First-principles data

At the LAK level, In4NPAs2 in R3m (-4.5% uniaxial strain along [0001]) shows a theoretical electronic band gap of 0.00 eV.
According to GGA-PBEsol, GaFe3O6 in R3 has a largest atomic spin magnetic moment of 3.688 μB.
At the GGA-PBEsol level, Cr2AlB2 in Cmmm (-1% biaxial strain in the (100) plane) shows a longest Cr–X distance (X = first-shell neighbor) of 2.150 Å and an ε_zz (z normal to the (100) plane) of 0.442 %.
Experimentally, Sn (I4/mmm) has a bulk modulus of 56.65 GPa (body-centered tetragonal, high-pressure phase, extrapolated to zero pressure, diamond anvil XRD). At the r²SCAN level, bct Sn in I4/mmm (Immm starting geometry) shows a K_0 of 50 GPa.